{"compound": "grain-boundary P in fcc Cu, S11 (113)[1-10] symmetric tilt boundary", "system": "substituting for Cu 2.2 Å from the boundary plane, one solute atom per 0.85 nm²", "method": "r2SCAN", "remark": "this method missed its lab check", "dopant or impurity segregation energy, bulk Cu substitutional site as zero (negative if trapped) [eV]": -0.04}